DFT results

r2SCAN meta-GGA predicts that AlAg2Y3 (P4/mmm) has a volume of 23.7 Å3/atom. LC-ωPBE predicts that Cr2S3 (R-3c) has a magnetization M of 1.20 μB per atom. HSE06 hybrid DFT predicts that ordered Cd0.5Hg0.5Se (P4/mmm) has a volume of 23.3 Å3/atom. HSEsol gives dolomite-type CdMgC2O6 (R-3) a calculated Eg of 5.69 eV. rSCAN gives Al2CuTi (P4/mmm) a N(E) within ~0.2 eV of EF of 0.438 states/eV per atom and a mean Fermi velocity ⟨vF⟩ of 4.851 10⁵ m/s. MACE-MPA-0 (machine-learned potential) gives CaGeC (P4/nmm) a lowest optical-branch frequency at the BZ center (negative for an imaginary mode) of 73.24 1/cm. r2SCAN meta-GGA gives GaAl3GeAs2Se (Cm) a volume of 23.3 Å3/atom. HSE06 hybrid DFT gives AgRh2Si (P4/mmm) a N(E) within ~0.2 eV of EF of 0.334 states/eV per atom and a mean Fermi velocity ⟨vF⟩ of 6.582 10⁵ m/s. r2SCAN meta-GGA predicts that RhVGe (F-43m) has a ν_VRH of 0.342, a polycrystalline P-wave velocity of 5.906 km/s, a polycrystalline shear wave velocity of 2.893 km/s and a Debye temperature from elastic constants of 384.6 K. DFT-LDA gives SrPbCl4 (P4/mmm) a volume of 26.4 Å3/atom. HSEsol gives In3GaP4 (P-4m2) a volume of 23.7 Å3/atom. B1WC predicts that ordered In0.25Al0.75N (Amm2) (-1.6% uniaxial strain along [100]) has a calculated Eg of 3.06 eV.